First-principles data

Sc3RuPt2Ge3 (space group Amm2, #38) by r2SCAN → Ru–Ge nearest-neighbor distance 2.50 Å, Pt–Ge nearest-neighbor distance 2.56 Å, Sc–Ge nearest-neighbor distance 2.77 Å